DFT results

C3Mo4Ta2 (space group C2/m, no. 12) (-2.4% biaxial strain parallel to (001)) was studied in PBEsol, where its density of electronic states g(E) within roughly 0.2 eV on either side of the Fermi level equals 0.408 states/eV per atom, its ΔE vs. the undeformed cell equals 24.17 meV per atom and its mean in-plane stress (negative in compression) equals -12.94 GPa.

Ga4SiSr2Zn3 (space group P-4m2, no. 115) (+1.6% biaxial strain parallel to (001)) was studied in TM (remark: doubtful), where its density of electronic states g(E) within roughly 0.2 eV on either side of the Fermi level equals 0.280 states/eV per atom.

Within MACE-MPA-0 (machine-learned potential), Bi2O6RuTi (space group R3, no. 146) is found to have a minimum optical phonon frequency ω_min at the Γ point (imaginary modes negative) of 36.37 cm^-1.

Within r2SCAN, O2Sn (space group Fd-3m, no. 227) (uniaxially strained by -1.2% along [110]) is found to have a ΔE vs. the undeformed cell of 1.201 meV per atom and a uniaxial tensile stress (negative in compression) of -1.914 GPa.

CoFe5 (space group Amm2) (on the lattice of CoNi5) was studied in HSE03, where its magnetic moment equals 2.68 μ_B/atom.

Within HSE06, Ni2Si2Zr (space group I4/mmm, no. 139) (-1% biaxial strain parallel to (001)) is found to have a computed energy gap of 0.00 eV.

As2Na2Th (space group P-3m1, no. 164) (keeping the Na2ThP2 lattice) was studied in HSE06, where its computed energy gap equals 1.75 eV.

In5AlP5Sb (space group P3m1) was studied in vdW-DF2, where its volume equals 29.0 Å³/atom.